DFT results

PdPtSi2 in P21/m, Ag substituting for Pt, 25% Ag by DFT-PBEsol => unit-cell parameter a 5.585 Å, cell parameter along the b axis 3.536 Å, lattice parameter c 6.040 Å, average nearest-neighbor distance at the 10-coordinate dopant site 2.694 Å, volume change per atom 1.264 %
ordered In0.5Ga0.5AlO3 in R3, rhombohedral, Cd_In defect, substituted fraction x = 1/4 by DFT-PBE => unit-cell parameter a 5.074 Å, lattice parameter c 13.51 Å, average nearest-neighbor distance at the 6-coordinate dopant site 2.282 Å, volume change per atom 0.355 %
AlPSe4 in C2 by r²SCAN+D3(BJ) => unit-cell parameter a 11.14 Å, cell parameter along the b axis 5.951 Å, lattice parameter c 5.971 Å
BiSb3Te6 in Cm, monoclinic by PBE+D3(BJ) => unit-cell parameter a 7.455 Å, cell parameter along the b axis 4.299 Å, lattice parameter c 20.09 Å
In3AlGa2P3As3 in Cm, monoclinic, Ge_Ga defect, substituted fraction x = 1/8 by DFT-PBEsol => unit-cell parameter a 7.060 Å, cell parameter along the b axis 12.28 Å, lattice parameter c 7.091 Å, average nearest-neighbor distance at the 4-coordinate dopant site 2.498 Å, volume change per atom 0.631 %
Co7Cu3 in Amm2, orthorhombic by DFT-PBEsol => unit-cell parameter a 4.010 Å, cell parameter along the b axis 2.454 Å, lattice parameter c 21.64 Å
SiC in I-4m2, B substituting for C, under +0.5% of biaxial strain in the (001) plane, 12.5% B by DFT-PBE => unit-cell parameter a 3.112 Å, lattice parameter c 4.455 Å, average nearest-neighbor distance at the 4-coordinate dopant site 1.946 Å, volume change per atom 1.794 %
calcite-type InBO3 in R-3c, rhombohedral, N_O defect, 16.7% N-doped by DFT-r2SCAN => unit-cell parameter a 4.895 Å, lattice parameter c 15.66 Å, mean shortest interatomic distance from the doping site 1.455 Å, volume change per atom 2.451 %
ZrP2 in Pnma, orthorhombic, vanadium at the Zr position, substituted fraction x = 1/8 by DFT-PBE => unit-cell parameter a 6.453 Å, cell parameter along the b axis 3.492 Å, lattice parameter c 8.706 Å, average nearest-neighbor distance at the 9-coordinate dopant site 2.618 Å, volume change per atom -2.698 %
InNbSe2Te2 in P2/m, monoclinic, S_Te defect, substituted fraction x = 1/8 by PBE+D3(BJ) => unit-cell parameter a 6.072 Å, cell parameter along the b axis 3.665 Å, lattice parameter c 6.943 Å, average nearest-neighbor distance at the 3-coordinate dopant site 2.574 Å, volume change per atom -1.354 %
Mg2ZnO3 in P2/m, Al substituting for Zn, 1 in 8 by DFT-r2SCAN => unit-cell parameter a 5.185 Å, cell parameter along the b axis 2.998 Å, lattice parameter c 7.337 Å, average nearest-neighbor distance at the 6-coordinate dopant site 1.964 Å, volume change per atom 0.691 %
PdNiSi in P-62m, Ge substituting for Si (next to 3 Ni and 6 Pd), 16.7% Ge by DFT-r2SCAN => unit-cell parameter a 6.112 Å, lattice parameter c 3.510 Å, average nearest-neighbor distance at the 9-coordinate dopant site 2.531 Å, volume change per atom 1.243 %
CuPt-ordered In0.5Al0.5P in R3m, rhombohedral by DFT-PBEsol => unit-cell parameter a 4.009 Å, lattice parameter c 19.65 Å, ρ 3.711 g/cm^3, mean distance to the closest neighbouring atom 2.408 Å, shortest interatomic distance 2.356 Å
Sn3Ge2Pb in Imm2 by DFT-PBEsol => unit-cell parameter a 4.434 Å, cell parameter along the b axis 13.39 Å, lattice parameter c 6.345 Å, ρ 6.249 g/cm^3, mean distance to the closest neighbouring atom 2.693 Å, shortest interatomic distance 2.653 Å
Pd2GeSi in P4mm, Ga substituting for Ge, 1 in 8 by DFT-PBEsol => unit-cell parameter a 3.396 Å, lattice parameter c 5.072 Å, average nearest-neighbor distance at the 6-coordinate dopant site 2.570 Å, volume change per atom -0.261 %
Li3Ag5 in P3m1, Zn substituting for Ag (site 4 of 5), 20% Zn by DFT-PBE => unit-cell parameter a 2.924 Å, lattice parameter c 18.50 Å, average nearest-neighbor distance at the 12-coordinate dopant site 2.858 Å, volume change per atom -1.739 %